An O atom (bonded to 1 In, 1 Ga and 2 Zn; 2.52 Å from the defect) at an O vacancy (charge 0; the missing O was bonded to 2 In, 1 Ga and 1 Zn; nearest metals In at 1.6 Å, In at 2.0 Å, Zn at 2.5 Å, Ga at 2.8 Å and Zn at 3.6 Å) in amorphous multicomponent oxide with In, Ga and Zn cations in a mole ratio of 5:1:3 was studied in r2SCAN meta-GGA (remark: such values missed their lab check; a learned potential made the glass; the sign means little, as η is near 1), where its C_Q(¹⁷O) equals 2.91 MHz and its electric field gradient asymmetry parameter equals 0.96.
Within r2SCAN meta-GGA, an O atom (bonded to 1 In and 2 Ga; 2.67 Å from the defect) at interstitial H (charge +1; as a hydroxyl; nearest metals Ga at 2.5 Å, Ga at 2.6 Å, In at 2.9 Å, In at 3.3 Å and Zn at 3.5 Å) in amorphous multicomponent oxide with In, Ga and Zn cations in a mole ratio of 1:3:2 (remark: such values missed their lab check; a learned potential made the glass) is found to have a C_Q(¹⁷O) of 4.02 MHz and an electric field gradient asymmetry parameter of 0.56.
Within LAK on r2SCAN geometries, an O atom (bonded to 2 In and 1 Zn at 1.89 to 2.06 Å) in amorphous In-Ga-Zn oxide (In:Ga:Zn = 2:2:1) (defect-free, quenched sample 6) (remark: such values missed their lab check; a learned potential made the glass) is found to have a C_Q(¹⁷O) of 5.06 MHz.
An O atom (bonded to 1 In, 1 Ga and 1 Zn; 2.25 Å from the defect) at interstitial H (charge -1; as a hydroxyl; nearest metals Ga at 2.4 Å, In at 2.5 Å, In at 2.6 Å, Zn at 2.7 Å and In at 3.0 Å) in amorphous In-Ga-Zn oxide (In:Ga:Zn = 2:1:1) was studied in r2SCAN meta-GGA (remark: such values missed their lab check; a learned potential made the glass; it may ionize in a larger cell; metals trap two of the electrons, and in HSE06 such forms are almost never as stable as charge +1), where its C_Q(¹⁷O) equals 4.46 MHz and its electric field gradient asymmetry parameter equals 0.80.